bare Ru(0001), bis(cyclopentadienyl)dimethylhafnium adsorbed on a full inhibitor layer of 3-hexyne (bound by hexyne → C6H9* + ½ H2; 3.2 per nm²), 1.57 nm² cell | r2SCAN+rVV10 (remark: not checked against measurements) | molecular adsorption energy (negative if bound): -0.68 eV
a-HfO$_2$ with an OH site density of 6.7 sites/nm², tetrakis(dimethylamido)hafnium adsorbed on a full inhibitor layer of butanoic acid (bound by nPrCOOH + OH* → C4H7O2* + H2O; 5.0 per nm²), simulation cell cross-section 1.19 nm² | HSE06-D3(BJ)//r2SCAN+rVV10 (remark: not checked against measurements; one patch of a glass that a learned potential made) | molecular adsorption energy (negative if bound): -0.72 eV
clean TiN (100) facet, tris(methylcyclopentadienyl)yttrium adsorbed, simulation cell cross-section 1.16 nm² | rev-vdW-DF2//r2SCAN+rVV10 (remark: not checked against measurements) | molecular adsorption energy (negative if bound): -0.92 eV
Cu (111), bare, HfCl4 adsorbed on a full inhibitor layer of 1,2-ethanedithiol (bound by ethanedithiol → C2H5S2* + ½ H2; 6.1 per nm²), less one molecule per cell,, simulation cell cross-section 1.48 nm² | r2SCAN+rVV10 (remark: not checked against measurements; the reference layer relaxed to a lower form) | molecular adsorption energy (negative if bound): -1.25 eV
W (110), bare, tetrakis(dimethylamido)hafnium adsorbed on a full inhibitor layer of (tert-butyl)(dimethylamino)dimethylsilane (bound by SiMe2(tBu)(NMe2) → SiC8H20N* + ½ H2; 2.0 per nm²), simulation cell cross-section 1.48 nm² | r2SCAN+rVV10 (remark: not checked against measurements) | molecular adsorption energy (negative if bound): -0.75 eV
methylated amorphous SiO2 (a model of SiOCH), with 2.8 Si-CH3 and 1.4 OH per nm², carrying the product of O-H* + Ru(EtCp)(NC4H4) → O-Ru(EtCp)* + pyrrole, H2 adsorbed, simulation cell cross-section 1.45 nm² | rev-vdW-DF2//r2SCAN+rVV10 (remark: not checked against measurements; one patch of a glass that a learned potential made; the reference surface relaxed to a lower form; the slab may have a lower form) | molecular adsorption energy (negative if bound): -0.47 eV